First-principles data

formula; space group; case; method; result; observed
CCl2F2; Fdd2; (151) surface plane; r2SCAN+rVV10; surface energy 0.10 J/m2; -
MgGe2O5; Pbam; -; HSE06 hybrid DFT; calculated band gap 4.81 eV; -
ZrWMo; Imma; -; r2SCAN meta-GGA; "density 11.17 g/cm³; energy above competing phases 4 meV/atom; cohesive energy 6.56 eV/atom; states at Fermi level 0.46 per eV per atom"; -
MoIr2; Immm; -; r2SCAN meta-GGA; "shear modulus 189 GPa; Young's modulus 481 GPa"; -
BaPd5Ge3; Cmcm; -; anisotropic Eliashberg theory in r2SCAN; superconducting temperature by anisotropic Eliashberg theory in r2SCAN 0.3 K; -
Ta2NiAs; P21/m; -; r2SCAN+rVV10; energy of formation -0.48 eV/atom; -
Th2AsON; P3m1; -; MPB, on r2SCAN with the gap of HSE06; least pitch of two waveguides at 1550 nm 1246 nm; -
Zr2Ni; I4/mcm; -; DFT (PBEsol); "density 7.55 g/cm³; energy above competing phases -23 meV/atom; states at Fermi level 1.06 per eV per atom"; density = 7.234 g/cm³ (single crystal, 293 K)